Calculated properties

crystal  system  theory  remark  result
wet-etch step in which aqueous HF$_2$⁻ breaks the Si-H bond of the silicon model cluster Si(SiH$_3$)$_3$-H  2 further explicit waters, etchant at 1 mol/L, associative path  ωB97M-V/SMD//B3LYP-D4  this method missed its lab check  Gibbs free energy of the reactant complex relative to the separated reactants at 25 °C 31.8 kJ/mol; Gibbs free energy of the first transition state (Si-F bond formation) relative to the separated reactants at 25 °C 73.5 kJ/mol; relative Gibbs energy of the intermediate adduct (25 °C, separated reactants taken as zero) 65.0 kJ/mol; G(product complex) − G(separated reactants) at 25 °C -37.1 kJ/mol
the aqueous cleavage of the Si-N bond of Si(SiH3)3-NHSiH3 (a cluster model of silicon-rich nitride) by OH⁻  3 further explicit waters, etchant at 1 mol/L, associative path  ωB97M-V/SMD//B3LYP-D4  this method missed its lab check  Gibbs free energy of the reactant complex relative to the separated reactants at 25 °C 29.8 kJ/mol; Gibbs free energy of the first transition state (Si-O bond formation) relative to the separated reactants at 25 °C 38.4 kJ/mol; relative Gibbs energy of the intermediate adduct (25 °C, separated reactants taken as zero) 17.1 kJ/mol; Gibbs free energy of TS2 (Si–N bond cleavage with H transfer) relative to the separated reactants at 25 °C 59.9 kJ/mol; G(product complex) − G(separated reactants) at 25 °C -24.0 kJ/mol
the aqueous cleavage of the Si-Si bond of SiH3-SiH3 (a cluster model of silicon) by HF2⁻  no further explicit waters, etchant at 1 mol/L, associative path  ωB97M-V/SMD//B3LYP-D4  this method missed its lab check; with so few waters the separated reactants lie too high, so the etchant seems too reactive  Gibbs free energy of the reactant complex relative to the separated reactants at 25 °C 23.7 kJ/mol; Gibbs free energy of the first transition state (Si-F bond formation) relative to the separated reactants at 25 °C 67.7 kJ/mol; relative Gibbs energy of the intermediate adduct (25 °C, separated reactants taken as zero) 50.7 kJ/mol; Gibbs free energy of TS2 (Si–Si cleavage and H transfer) relative to the separated reactants at 25 °C 70.9 kJ/mol; G(product complex) − G(separated reactants) at 25 °C -94.6 kJ/mol
reaction of F⁻ and NH$_4$⁺ with Ge(GeH$_3$)$_2$(OH)-GeH$_3$ in water breaking the Ge-Ge bond (cluster model of Ge)  3 further explicit waters, etchant at 1 mol/L, its parts already together, direct path with no adduct  r2SCAN-D4/SMD//B3LYP-D4  this method missed its lab check  Gibbs free energy of the reactant complex relative to the separated reactants at 25 °C 20.3 kJ/mol; intermediate free energy referenced to the free reactants (bond broken, entering group bonded to the centre, 25 °C) 108.0 kJ/mol; G$_{rel}$ of the 2nd TS (H transfer, 25 °C, reference: reactants at infinite separation) 113.3 kJ/mol; G(product complex) − G(separated reactants) at 25 °C 39.6 kJ/mol
H$_3$O⁺-assisted cleavage of the Si–N bond of Si(NH$_2$)$_3$-NHSiF$_3$ (a Si3N4 model cluster) by HF in water  3 further explicit waters, etchant at 1 mol/L, its parts already together, associative path  ωB97M-V/SMD//B3LYP-D4  this method missed its lab check  Gibbs free energy of the reactant complex relative to the separated reactants at 25 °C -30.7 kJ/mol; relative Gibbs energy of intermediate 1 (adduct, 25 °C, separated reactants = 0) -63.0 kJ/mol; free energy of intermediate 2 (an adduct) with respect to the isolated reactants at 25 °C -110.2 kJ/mol; ΔG(TS3, Si–O formation) vs. separated reactants at 25 °C -86.2 kJ/mol; Gibbs free energy change for forming the third intermediate (adduct) from the isolated reactants at 25 °C -98.2 kJ/mol; free energy of TS4 (4 hydrogen transfers) relative to the isolated reactants at 25 °C -87.4 kJ/mol
Sc-N bond breaking by H$_3$PO$_4$(aq) in ScN modeled as a Sc(OH)$_2$(H$_2$O)-NHSc(OH)$_2$(H$_2$O) cluster  3 further explicit waters, etchant at 1 mol/L, a path on which the metal first binds the new group  ωB97M-V/SMD//B3LYP-D4  this method missed its lab check; includes the metal's uptake of water; the metal may hold too few waters; forms with a further bridge, which can be much lower, were left out  Gibbs free energy of the reactant complex relative to the separated reactants at 25 °C -118.6 kJ/mol; Gibbs free energy of the first transition state (Sc-O bond formation) relative to the separated reactants at 25 °C -104.3 kJ/mol; ΔG(INT) relative to isolated reactants (bond unbroken, new metal-bound group other than H₂O, T = 25 °C) -156.1 kJ/mol; Gibbs free energy of TS2 (Sc–N bond cleavage with H transfer) relative to the separated reactants at 25 °C -96.0 kJ/mol
H$_3$PO$_4$-aided Si-O hydrolysis step in aqueous etching of Zr silicate (cluster model SiF$_3$-OZr(OH)$_3$)  3 further explicit waters, etchant at 1 mol/L, associative path  LC-ωPBE-D3(BJ)/SMD//B3LYP-D4  this method missed its lab check; includes the metal's uptake of water; the metal may hold too few waters; forms with a further bridge, which can be much lower, were left out  Gibbs free energy of the reactant complex relative to the separated reactants at 25 °C -44.8 kJ/mol; first transition-state Gibbs energy referenced to infinitely separated reactants (silicon–oxygen bond formation and 2 hydrogen transfers, 25 °C) -22.3 kJ/mol; relative Gibbs energy of intermediate 1 (adduct, 25 °C, separated reactants = 0) -49.2 kJ/mol; G$_{rel}$ of the 2nd TS (H transfer, 25 °C, reference: reactants at infinite separation) -33.1 kJ/mol; free energy of intermediate 2 (an adduct) with respect to the isolated reactants at 25 °C -37.0 kJ/mol; G(TS3, Si-O breaking) − ΣG(isolated reactants) at 25 °C -5.1 kJ/mol
Si-O bond breaking by H$_3$PO$_4$(aq) in SiO$_2$ modeled as a Si(OH)$_2$F-OSi(OH)$_3$ cluster  4 further explicit waters, etchant at 1 mol/L, associative path  r2SCAN-D4/SMD//B3LYP-D4  this method missed its lab check  Gibbs free energy of the reactant complex relative to the separated reactants at 25 °C -3.3 kJ/mol; Gibbs free energy of the first transition state (Si-O bond formation and H transfer) relative to the separated reactants at 25 °C 24.9 kJ/mol; relative Gibbs energy of intermediate 1 (adduct, 25 °C, separated reactants = 0) 14.8 kJ/mol; G$_{rel}$ of the 2nd TS (H transfer, 25 °C, reference: reactants at infinite separation) 44.8 kJ/mol; free energy of intermediate 2 (an adduct) with respect to the isolated reactants at 25 °C 48.5 kJ/mol; G(TS3, Si-O breaking) − ΣG(isolated reactants) at 25 °C 49.8 kJ/mol
reaction In(OH)$_2$(H$_2$O)-OIn(OH)$_2$(H$_2$O) + HO$_2$⁻ (aq, In-O cleavage, anion O-O bond kept, In$_2$O$_3$ cluster model)  3 further explicit waters, etchant at 1 mol/L, a path on which the metal first binds the new group  ωB97M-V/C-PCM//B3LYP-D4  this method missed its lab check; includes the metal's uptake of water; the metal may hold too few waters; forms with a further bridge, which can be much lower, were left out  Gibbs free energy of the reactant complex relative to the separated reactants at 25 °C -115.6 kJ/mol; Gibbs free energy of the first transition state (In-O bond formation) relative to the separated reactants at 25 °C -96.7 kJ/mol; relative Gibbs energy of intermediate 1 (bond intact, new group other than H2O on the metal center, 25 °C, separated reactants = 0) -106.2 kJ/mol; G(TS3, In-O breaking) − ΣG(isolated reactants) at 25 °C -73.0 kJ/mol; G(product complex) − G(separated reactants) at 25 °C -79.1 kJ/mol
Si-O bond breaking by HF(aq) in SiO$_2$ modeled as a Si(OH)$_3$-OSi(OH)$_3$ cluster  4 further explicit waters, etchant at 1 mol/L, associative path  PBE0-D3(BJ)/SMD//B3LYP-D4  this method missed its lab check  Gibbs free energy of the reactant complex relative to the separated reactants at 25 °C 7.6 kJ/mol; Gibbs free energy of the first transition state (Si-F bond formation) relative to the separated reactants at 25 °C 54.3 kJ/mol; relative Gibbs energy of intermediate 1 (adduct, 25 °C, separated reactants = 0) 24.5 kJ/mol; G$_{rel}$ of the 2nd TS (H transfer, 25 °C, reference: reactants at infinite separation) 34.3 kJ/mol; free energy of intermediate 2 (an adduct) with respect to the isolated reactants at 25 °C 36.7 kJ/mol; G(TS3, Si-O breaking) − ΣG(isolated reactants) at 25 °C 39.1 kJ/mol
Si-Si oxidation in SiF$_3$-SiH$_3$ (Si cluster model) by aqueous H$_2$O$_2$ + HCl  3 further explicit waters, etchant at 1 mol/L, its parts already together, multistep oxidation  DLPNO-CCSD(T)/CBS//B3LYP-D4 plus ωB97M-V/SMD solvation  this method missed its lab check  Gibbs free energy of the reactant complex relative to the separated reactants at 25 °C 25.9 kJ/mol; relative Gibbs energy of the intermediate adduct (25 °C, separated reactants taken as zero) 58.6 kJ/mol; ΔG$_{TS2}$ relative to the separated reactants, 2 Si-O bond formations with Si-Si and O-O scission, 25 °C 67.1 kJ/mol; G(product complex) − G(separated reactants) at 25 °C -525.0 kJ/mol
HF$_2$⁻ attack on a TaO(OH)$_2$-OTaO(OH)$_2$ cluster representing Ta$_2$O$_5$ with Ta–O bond rupture in aqueous medium  6 further explicit waters, etchant at 1 mol/L, a path on which the metal first binds the new group  r2SCAN-D4/SMD//B3LYP-D4  this method missed its lab check; includes the metal's uptake of water; the metal may hold too few waters; forms with a further bridge, which can be much lower, were left out  Gibbs free energy of the reactant complex relative to the separated reactants at 25 °C -113.7 kJ/mol; Gibbs free energy of the first transition state (Ta-F bond formation) relative to the separated reactants at 25 °C -73.5 kJ/mol; relative Gibbs energy of intermediate 1 (bond intact, new group other than H2O on the metal center, 25 °C, separated reactants = 0) -130.2 kJ/mol; Gibbs free energy of TS2 (Ta–F bond formation and 2 H transfers) relative to the separated reactants at 25 °C -93.8 kJ/mol; Gibbs free energy of the second intermediate (bond intact, new non-water ligand on the metal) relative to the separated reactants at 25 °C -163.4 kJ/mol; relative Gibbs energy of the third transition state (hydrogen transfer, 25 °C, separated reactants = 0) -130.6 kJ/mol
the aqueous cleavage of the Si-C bond of Si(OH)3-CH2SiH3 (a cluster model of SiC or SiCO) by HF  6 further explicit waters, etchant at 1 mol/L, dissociative path  r2SCAN-D4/SMD//B3LYP-D4  this method missed its lab check  Gibbs free energy of the reactant complex relative to the separated reactants at 25 °C 6.8 kJ/mol; free energy of activation for step 1 (hydrogen transfer) relative to the separate reactants at 25 °C 134.6 kJ/mol; ΔG(IM1) vs. separated reactants (bond intact, 25 °C) 126.8 kJ/mol; ΔG(TS2) vs. separated reactants (Si–C scission, 2 H transfers, 25 °C) 137.6 kJ/mol; Gibbs energy of the second reaction intermediate referenced to the infinitely separated reactants (after bond scission, with no group in its place, 25 °C) 111.7 kJ/mol; G(product complex) − G(separated reactants) at 25 °C -86.9 kJ/mol
F⁻ attack on B(OH)$_2$–OSi(OH)$_3$ with B–O bond rupture in water (molecular model of borosilicate glass)  1 further explicit water, etchant at 1 mol/L, associative path  DLPNO-CCSD(T)/CBS//B3LYP-D4 plus ωB97M-V/SMD solvation  this method missed its lab check; with so few waters the separated reactants lie too high, so the etchant seems too reactive  Gibbs free energy of the reactant complex relative to the separated reactants at 25 °C -31.2 kJ/mol; Gibbs free energy of the first transition state (B-F bond formation) relative to the separated reactants at 25 °C 4.9 kJ/mol; relative Gibbs energy of the intermediate adduct (25 °C, separated reactants taken as zero) -37.5 kJ/mol; ΔG‡(TS2) with respect to the separated reactants for B–O bond scission at 25 °C 41.3 kJ/mol; G(product complex) − G(separated reactants) at 25 °C -32.1 kJ/mol
aqueous oxidation of the Si-H bond of SiH3-H by peracetic acid with HF  3 further explicit waters, etchant at 1 mol/L, its parts already together, one-step oxidation  LC-ωPBE-D3(BJ)/SMD//B3LYP-D4  this method missed its lab check  Gibbs free energy of the reactant complex relative to the separated reactants at 25 °C 20.8 kJ/mol; free energy barrier from the separated reactants at 25 °C for forming Si–O and H–O bonds and breaking Si–H and O–O bonds with transfer of 4 H 154.0 kJ/mol; G(product complex) − G(separated reactants) at 25 °C -406.1 kJ/mol
OH⁻ attack on an InCl$_2$(H$_2$O)-OIn(OH)$_2$(H$_2$O) cluster representing In$_2$O$_3$ with In–O bond rupture in aqueous medium  3 further explicit waters, etchant at 1 mol/L, hydrolysis  ωB97M-V/C-PCM//B3LYP-D4  this method missed its lab check; includes the metal's uptake of water; the metal may hold too few waters; forms with a further bridge, which can be much lower, were left out  Gibbs free energy of the reactant complex relative to the separated reactants at 25 °C -127.8 kJ/mol; ΔG‡ (In–O cleavage, 25 °C, vs. separated reactants) -94.8 kJ/mol; G(product complex) − G(separated reactants) at 25 °C -98.0 kJ/mol
aqueous cleavage of the Zn-O bond of Zn(OH)(H2O)2-OIn(OH)2(H2O) (a cluster model of an oxide of In, Ga, Zn or Sn, such as IGZO or ITO) by H2O2 (keeping its O-O bond)  3 further explicit waters, etchant at 1 mol/L, a path on which the metal first binds the new group  PBE0-D3(BJ)/SMD//B3LYP-D4  this method missed its lab check; includes the metal's uptake of water; the metal may hold too few waters; forms with a further bridge, which can be much lower, were left out  Gibbs free energy of the reactant complex relative to the separated reactants at 25 °C -2.0 kJ/mol; Gibbs free energy of the first transition state (Zn-O bond formation) relative to the separated reactants at 25 °C 8.6 kJ/mol; relative Gibbs energy of intermediate 1 (bond intact, new group other than H2O on the metal center, 25 °C, separated reactants = 0) 0.5 kJ/mol; G$_{rel}$ of the 2nd TS (H transfer, 25 °C, reference: reactants at infinite separation) 6.7 kJ/mol; Gibbs free energy of the second intermediate (bond intact, new non-water ligand on the metal) relative to the separated reactants at 25 °C 0.7 kJ/mol; G(TS3, Zn-O breaking) − ΣG(isolated reactants) at 25 °C 29.7 kJ/mol
the aqueous cleavage of the Ge-O bond of GeH(SiH3)2-OH (a cluster model of SiGe) by H2O2 (keeping its O-O bond)  3 further explicit waters, etchant at 1 mol/L, direct path with no adduct  LC-ωPBE-D3(BJ)/SMD//B3LYP-D4  this method missed its lab check  Gibbs free energy of the reactant complex relative to the separated reactants at 25 °C 25.2 kJ/mol; G(TS) − G(separated reactants) at 25 °C for forming Ge-O, breaking Ge-O and transferring 4 H 86.8 kJ/mol; G(product complex) − G(separated reactants) at 25 °C 21.3 kJ/mol
wet-etch step in which aqueous H$_3$O⁺ cleaves the Si-Si bond of the Si cluster model SiH$_2$(OH)-SiH$_3$ by acid hydrolysis  3 further explicit waters, etchant at 1 mol/L, direct path with no adduct  LC-ωPBE-D3(BJ)/SMD//B3LYP-D4  this method missed its lab check; probably too high, as the hydronium must stay beside the bond  Gibbs free energy of the reactant complex relative to the separated reactants at 25 °C 32.2 kJ/mol; ΔG‡ relative to separated reactants (Si-O forming, Si-Si breaking, 3 H transfers, 25 °C) 168.4 kJ/mol; G(product complex) − G(separated reactants) at 25 °C -55.5 kJ/mol
the aqueous cleavage of the Si-N bond of SiF3-NHSiH3 (a cluster model of silicon nitride) by OH⁻  6 further explicit waters, etchant at 1 mol/L, associative path  ωB97M-V/C-PCM//B3LYP-D4  this method missed its lab check  Gibbs free energy of the reactant complex relative to the separated reactants at 25 °C 16.0 kJ/mol; Gibbs free energy of the first transition state (Si-O bond formation and H transfer) relative to the separated reactants at 25 °C 35.4 kJ/mol; relative Gibbs energy of intermediate 1 (adduct, 25 °C, separated reactants = 0) -75.2 kJ/mol; relative free energy of TS2 at 25 °C (Si-O bond formation, separated reactants taken as zero) -22.2 kJ/mol; free energy of intermediate 2 (an adduct) with respect to the isolated reactants at 25 °C -28.2 kJ/mol; Gibbs free energy of TS3 (2 H transfers) relative to the separated reactants at 25 °C -12.7 kJ/mol
aqueous reaction Si(OH)$_3$-NH$_2$ + HF$_2$⁻ (Si–N scission, SiN_x cluster model)  no further explicit waters, etchant at 1 mol/L, associative path  DLPNO-CCSD(T)/CBS//B3LYP-D4 plus ωB97M-V/SMD solvation  this method missed its lab check; with so few waters the separated reactants lie too high, so the etchant seems too reactive  Gibbs free energy of the reactant complex relative to the separated reactants at 25 °C -3.2 kJ/mol; Gibbs free energy of the first transition state (Si-F bond formation) relative to the separated reactants at 25 °C 35.1 kJ/mol; relative Gibbs energy of intermediate 1 (adduct, 25 °C, separated reactants = 0) 8.6 kJ/mol; G$_{rel}$ of the 2nd TS (H transfer, 25 °C, reference: reactants at infinite separation) 41.0 kJ/mol; free energy of intermediate 2 (an adduct) with respect to the isolated reactants at 25 °C -17.4 kJ/mol; G(TS3, Si-N breaking) − ΣG(isolated reactants) at 25 °C -7.2 kJ/mol
Si-O bond breaking by H$_3$PO$_4$(aq) in SiO$_2$ modeled as a Si(OSiH$_3$)(OH)$_2$-OSiH$_3$ cluster  6 further explicit waters, etchant at 1 mol/L, associative path  LC-ωPBE-D3(BJ)/SMD//B3LYP-D4  this method missed its lab check  Gibbs free energy of the reactant complex relative to the separated reactants at 25 °C 23.6 kJ/mol; Gibbs free energy of the first transition state (Si-O bond formation) relative to the separated reactants at 25 °C 70.9 kJ/mol; relative Gibbs energy of intermediate 1 (adduct, 25 °C, separated reactants = 0) 58.5 kJ/mol; G$_{rel}$ of the 2nd TS (H transfer, 25 °C, reference: reactants at infinite separation) 66.6 kJ/mol; free energy of intermediate 2 (an adduct) with respect to the isolated reactants at 25 °C 63.0 kJ/mol; G(TS3, Si-O breaking) − ΣG(isolated reactants) at 25 °C 72.4 kJ/mol
aqueous cleavage of the Sn-O bond of Sn(OH)3-OIn(OH)2(H2O) (a cluster model of an oxide of In, Ga, Zn or Sn, such as IGZO or ITO) by acid hydrolysis with H3O⁺  3 further explicit waters, etchant at 1 mol/L, hydrolysis  r2SCAN-D4/SMD//B3LYP-D4  this method missed its lab check; includes the metal's uptake of water; the metal may hold too few waters; forms with a further bridge, which can be much lower, were left out  Gibbs free energy of the reactant complex relative to the separated reactants at 25 °C -131.2 kJ/mol; free energy of the activated complex relative to the isolated reactants, Sn-O rupture and H transfer, 25 °C -81.0 kJ/mol; G(product complex) − G(separated reactants) at 25 °C -102.2 kJ/mol
Cd-Se bond breaking by HBr(aq) in CdSe modeled as a Cd(OH)(H$_2$O)$_2$-SeH cluster  3 further explicit waters, etchant at 1 mol/L, its parts already together, a path on which the metal first binds the new group  r2SCAN-D4/SMD//B3LYP-D4  this method missed its lab check; includes the metal's uptake of water; the metal may hold too few waters  Gibbs free energy of the reactant complex relative to the separated reactants at 25 °C -69.9 kJ/mol; Gibbs free energy of the first transition state (Cd-Br bond formation) relative to the separated reactants at 25 °C -61.5 kJ/mol; ΔG(INT) relative to isolated reactants (bond unbroken, new metal-bound group other than H₂O, T = 25 °C) -88.9 kJ/mol; ΔG‡(TS2) with respect to the separated reactants for Cd–Se bond scission at 25 °C -38.4 kJ/mol; G(product complex) − G(separated reactants) at 25 °C -44.4 kJ/mol